DFT results

CsKGe2I6 [R3m, No. 160] by r2SCAN meta-GGA (remark: doubtful: the cell and its end members may not have kept one structure) => mixing energy relative to CsGeI3 and KGeI3 in the R3m structure 1.253 meV per atom
Hf2S3Se [P3m1, No. 156], neutral Se vacancy, 24-atom cell, from the pure elements by DFT (PBE) (remark: doubtful: it includes the strain energy of another functional's geometry) => E_form 3.56 eV
Be4Te3Se [P-43m, No. 215], As dopant on a Te site, 1 in 12 by r2SCAN meta-GGA (remark: doubtful) => energy of substitution 1.22 eV
Ga2Te2S [Cc, No. 9] by DFT (PBE) => unit-cell parameter a 12.31 angstrom, b 7.729 angstrom, c 7.456 angstrom